Q: What does transition-state theory on HSE06-D3(BJ)//r2SCAN+rVV10 give for the reaction NH3(g) + C2H5* → NH2* + C2H6(g) (exchange with a surface group; the molecule's H atom bonds to the surface group's C atom, and the rest of the molecule stays on the surface) at a surface Ga atom on otherwise adsorbate-free GaN(11-20) surface (H on an adjacent N, 1.14 nm² surface cell) (remark: not checked against measurements; the barrier may be largely the molecule's release from another site; the products lie above the transition state)?
A: The log10 of the gas-surface reaction rate in s⁻¹ per free site at a reactant gas pressure of 1 Torr and 700 °C is 1.8, the log10 of the gas-surface reaction rate in s⁻¹ per free site at a reactant gas pressure of 1 Torr and 900 °C is 2.0 and the log10 of the gas-surface reaction rate in s⁻¹ per free site at a reactant gas pressure of 1 Torr and 1100 °C is 2.1.

Task: estimate the rev-vdW-DF2 result for the band of the symmetric Pt-C stretch of CH3 bonded to Pt (one mode per cell) at the reacting site after the step Pt(MeCp)Me3 → C9H15Pt* + H* (Pt(MeCp)Me3 dissociates at a C-H bond of the ring's methyl) on bare Ru(0001) surface (slab model with a cell area of 1.0 nm²) (remark: not checked against measurements; the product may have lower forms).
Answer: infrared intensity I_⊥ (per cell, field perpendicular to the surface plane) 9.6 km/mol